According to DFT-r2SCAN, ZnGeTi2O6 [R3] (-2% biaxial strain in the (0001) plane) has a conduction-band effective mass of 1.79 m₀.
At the DFT-PBEsol level, YSc2InN4 [I-4m2, tetragonal] (uniaxial strain ∥ [110]: +1.6%, transverse dimensions constant) shows a conduction-band effective mass of 0.29 m₀.
At the DFT-r2SCAN level, rutile TiO2 (-1.5% (001) biaxial strain) (remark: doubtful) shows a conduction-band effective mass of 0.88 m₀. Measurements on unstrained TiO2 (anatase, I41/amd) find an electron mass of 1 m_e (single crystal).
According to DFT-r2SCAN, ThIn4C4 [I4/m, tetragonal] has a conduction-band effective mass of 0.29 m₀.
According to DFT-PBEsol, Sr2HfTiO6 [P4/mmm] (-1.5% biaxial strain in the (100) plane, other dimensions held) has a conduction-band effective mass of 0.58 m₀.
According to DFT-PBE, Cd4Zn2S3Se3 [P3m1, trigonal] has a conduction-band effective mass of 0.10 m₀.
According to DFT (LDA), ordered MgS0.5Se0.5 [R-3m, rhombohedral] (+2.4% (11-20) biaxial strain) (remark: doubtful) has a conduction-band effective mass of 0.31 m₀.
According to DFT-PBEsol, B4 MgO has a conduction-band effective mass of 0.34 m₀.
According to DFT (LDA), GeSn5N8 [F-43m] has a conduction-band effective mass of 0.10 m₀.
At the DFT-PBEsol level, Ba2Nb2O7 [Cmc21, orthorhombic] (lattice fixed to that of Sr2Nb2O7) shows a conduction-band effective mass of 0.75 m₀.
At the DFT-PBE level, PdSeO4 [C2/c, monoclinic] (sheared by +2.4% between the [100] and [010] axes) shows a conduction-band effective mass of 2.16 m₀.
At the PBEsol+D3(BJ) level, ordered InGa0.5Al0.5O3 [P-6m2, hexagonal] shows a conduction-band effective mass of 0.23 m₀.
At the LAK level, α-quartz SiO2 [P3221] (+1% biaxial strain in the (0001) plane, other dimensions held) shows a conduction-band effective mass of 0.49 m₀. Experiment gives SiO2 (amorphous) an electron mass of 0.5 m_e (film, tunnelling effective mass, thermally grown thin oxide, Fowler-Nordheim tunnelling).
According to PBE+D3+SOC, ordered GaAs0.75P0.25 [Cm, monoclinic] (-3% (001) biaxial strain) has a conduction-band effective mass of 0.15 m₀. As measured, GaAs0.75P0.25 (alloy, F-43m) has an electron mass of 0.15 m_e (5.7e+18 carriers per cm³, 300 K, n-type, reflectivity and Faraday rotation).
According to PBE+D3(BJ), NaCl-type NaH (uniaxial strain ∥ [001]: +2.4%, transverse dimensions constant) has a conduction-band effective mass of 0.47 m₀.
At the DFT-r2SCAN level, YNbO4 [P-4m2, tetragonal] (remark: doubtful) shows a conduction-band effective mass of 0.68 m₀.